| compound | symmetry | system | method | remark | result |
|---|---|---|---|---|---|
| ordered Hf₀.₅Zr₀.₅O₂ | Pc | Ti_Hf-Al_Zr associate, ordered phase of the alloy, minimum-energy defect configuration at each q | hybrid DFT (HSE06) | the pair may not be bound; the supercell may bias an open shell's anisotropy; a doubtful electronic state; it may have changed its form; not checked against measurements | Fermi level above EV at which the stable charge state changes between -2 and -3, for a hydrostatic volume change of -1.5% 5.322 eV |
| HfO₂ | Pca2₁ | Ta_Hf-C_O associate, most favourable atomic arrangement for each defect charge | hybrid DFT (HSE06) | its two charges lie on unlike sites or axes; not checked against measurements | Fermi level above EV at which the stable charge state changes between -1 and -3, for a hydrostatic volume change of -1.5% 5.435 eV; Fermi level above EV at which the stable charge state changes between -1 and -3, for a hydrostatic volume change of +1.5% 5.287 eV; thermodynamic transition level ε(-1/-3) relative to the valence band maximum under -2% biaxial strain in the (001) plane 5.391 eV; thermodynamic transition level ε(-1/-3) relative to the valence band maximum under +2% biaxial strain in the (001) plane 5.277 eV; thermodynamic transition level ε(-1/-3) relative to the valence band maximum, uniaxial stress along [100] giving -1% strain 5.361 eV; thermodynamic transition level ε(-1/-3) relative to the valence band maximum, uniaxial stress along [100] giving +1% strain 5.355 eV |